DFT results

formula & case & functional & remark & Bader charge of Ni (ground state) [e] & Bader charge of Ni (with the core hole, counting its charge) [e] \\
\hline
bare NiSi(010), in the setting Pnma, whose b is the shortest axis & surface Ni atom (bonded to H and 5 Si, and to Ge of the adsorbate; 0.2 Å above the adsorbate-free surface's top heavy atom) beside reacted GeH4 (split into GeH3 (on Ni and Si) and H (on Si)), coverage 0.89 per nm² & r2SCAN on r2SCAN+rVV10 geometries & the thin slab distorts; the surface is metastable, as it has a lower form; other products may be lower & -0.17 & 0.13 \\